Simulation summary

| Formula | Case | Functional | Remark | E_elec(products) − E_elec(reactants) [eV] | Gibbs free energy of reaction at 200 °C and 1 bar partial pressure of each gas [eV] | Gibbs free energy of reaction at 300 °C and 1 bar partial pressure of each gas [eV] | Gibbs free energy of reaction at 400 °C and 1 bar partial pressure of each gas [eV] |
|---|---|---|---|---|---|---|---|
| overall reaction ZrBr₄(g) + 4 SiH₄(g) = ZrSi₂(s) + 2 SiBr₂(g) + 8 H₂(g) | - | r2SCAN+rVV10//rev-vdW-DF2 | this method missed its lab check, putting depositions too far uphill | 3.61 | 0.57 | 0.01 | -0.58 |
| NiCl₂(g) + 1/2 N₂H₄(g) → Ni(s) + 1/2 N₂(g) + 2 HCl(g) | - | RPBE//rev-vdW-DF2 | this method missed its lab check, putting depositions too far uphill | -1.16 | -1.86 | -1.96 | -2.06 |
| reaction Ru(acac)3(g) + 23/2 O3(g) → Ru(s) + 15 CO2(g) + 21/2 H2O(g) | acac: acetylacetonate | optB88-vdW//rev-vdW-DF2 | this method missed its lab check, putting depositions too far uphill | -86.30 | -94.69 | -96.50 | -98.27 |
| reaction Ir(C2H4)2Cp(g) + 2 H2(g) → Ir(s) + 5/6 CpH(g) + 11/6 C2H4(g) + 7/6 CH4(g) | - | RPBE//rev-vdW-DF2 | this method missed its lab check, putting depositions too far uphill | -1.82 | -2.49 | -2.66 | -2.83 |
| reaction 2 MoOCl4(g) + 21/2 SiH2Cl2(g) → MoSi2(s) + MoO2Cl2(g) + 3/2 SiCl4(g) + 7 SiHCl3(g) + 7 H2(g) | - | RPBE//rev-vdW-DF2 | this method missed its lab check, putting depositions too far uphill | -4.94 | -6.65 | -6.95 | -7.26 |
| W(s) formation from WF₆(g) and 6 Zn(C₂H₅)₂(g) with 6 Zn(C₂H₅)F(g), 6 C₂H₄(g) and 3 H₂(g) as by-products | - | rev-vdW-DF2 | this method missed its lab check, putting depositions too far uphill | 5.00 | -1.22 | -2.34 | -3.44 |
| deposition of solid Mo from gaseous Mo(C₆H₆)₂ and O₂ by Mo(C₆H₆)₂ + 12 O₂ → Mo + 12 CO₂ + 6 H₂, with all other species gaseous | - | rev-vdW-DF2 | this method missed its lab check, putting depositions too far uphill | -48.60 | -51.97 | -52.54 | -53.12 |
| reaction Co(acac)2(g) + 4 Zn(C2H5)2(g) → Co(s) + 4 Zn(g) + 2 CH3CCH(g) + 8 C2H4(g) + 4 CO(g) + 7 H2(g) | acac: acetylacetonate | RPBE//rev-vdW-DF2 | this method missed its lab check, putting depositions too far uphill | 14.99 | -0.16 | -2.86 | -5.54 |